Calculated properties

* trigonal SbTe2 (space group P-3m1, no. 164), (0001) face: r2SCAN+rVV10 γ_surf 0.20 J m-2
* tetragonal Li2BeGeO4 (space group I-4, no. 82): DFT-r2SCAN ΔHf -2.35 eV atom⁻¹